[r2SCAN on HSE06 geometries] diamond cubic elemental silicon in Fd-3m, cubic, Cd_Si, charge -1, spin 1/2, about Cs symmetry, nucleus: Si with 3 Si at 2.32 to 2.35 Å and 1 Cd at 2.49 Å, 4.07 Å from the atom with the most spin, mean of 2 alike (remark: sensitive to the k-mesh; the isotropic part lacks core polarization): ²⁹Si isotropic hyperfine coupling constant = -13.1 MHz, b(²⁹Si) (A∥ = a + 2b) = -5.29 MHz
[DD-PBE0 on HSE06 geometries] 4H-carborundum, V_C–V_C complex, 4H polytype, charge +1, spin 1/2, on the hexagonal site of C and the quasi-cubic site of C, about Cs symmetry, nucleus: Si with 4 C at 1.88 to 1.90 Å, 3.05 Å from the atom with the most spin, mean of 2 alike (remark: the isotropic part lacks core polarization): ²⁹Si isotropic hyperfine coupling constant = -19.7 MHz, b(²⁹Si) (A∥ = a + 2b) = -2.43 MHz
[r2SCAN on HSE06 geometries] beta-trisilicon tetranitride in P63/m, hexagonal, O_i–O_i complex, charge -1, spin 1/2, about C1 symmetry, nucleus: Si with 4 N at 1.72 to 1.75 Å, 2.65 Å from the atom with the most spin (remark: the isotropic part lacks core polarization): ²⁹Si isotropic hyperfine coupling constant = -56.7 MHz, b(²⁹Si) (A∥ = a + 2b) = -4.71 MHz
[PBEsol on HSE06 geometries] α-quartz SiO2 in P3221, Cu on Si's site, charge +1, spin 2, about C2 symmetry, nucleus: Si with 4 O at 1.59 to 1.69 Å, 3.36 Å from the atom with the most spin, mean of 2 alike (remark: a lower, rearranged state exists; the isotropic part lacks core polarization): ²⁹Si isotropic hyperfine coupling constant = 7.69 MHz, b(²⁹Si) (A∥ = a + 2b) = -0.45 MHz
[DD-PBE0 on HSE06 geometries] zinc-blende SiGe in F-43m, vacancy of Si, an ordered alloy, charge -2, spin 1, about C3v symmetry, nucleus: Si with 4 Ge at 2.40 to 2.41 Å, 2.41 Å from the atom with the most spin, mean of 3 alike (remark: the ground state is unsure; rough, as it's sensitive to the k-mesh; the isotropic part lacks core polarization): ²⁹Si isotropic hyperfine coupling constant = -4.09 MHz, b(²⁹Si) (A∥ = a + 2b) = -1.03 MHz
[DD-PBE0 on HSE06 geometries] disilicon dinitride oxide in Cmc21, orthorhombic, F_O–V_N complex, charge +1, spin 1/2, about C1 symmetry, nucleus: Si with 1 O at 1.60 Å and 2 N at 1.70 to 1.73 Å, 3.2 Å from the atom with the most spin (remark: this charge is never the stable one; the isotropic part lacks core polarization): ²⁹Si isotropic hyperfine coupling constant = -356 MHz, b(²⁹Si) (A∥ = a + 2b) = -29.1 MHz